Simulation summary

Calculations on an O atom (bonded to 4 In; 3.98 Å from the defect) (the higher in coupling of 2 such) at an O vacancy holding one H (charge +1; as H on metal; the missing O was bonded to 3 In; nearest metals In at 2.3 Å, In at 2.7 Å, In at 2.8 Å, In at 2.8 Å and In at 3.6 Å) in amorphous In2O3 with LAK on r2SCAN geometries (remark: such values missed their lab check; a learned potential made the glass) yield a ¹⁷O C_Q of 1.58 MHz.
With LAK on r2SCAN geometries, we obtain for an O atom (bonded to 2 In and 2 Zn; 3.74 Å from the defect) at an O vacancy (charge 0; the missing O was bonded to 3 In and 1 Zn; nearest metals In at 2.0 Å, In at 2.4 Å, Zn at 2.6 Å, In at 2.8 Å and Zn at 3.4 Å) in amorphous indium-zinc oxide (1:1 In:Zn) (remark: such values missed their lab check; a learned potential made the glass) a ¹⁷O C_Q of -1.07 MHz.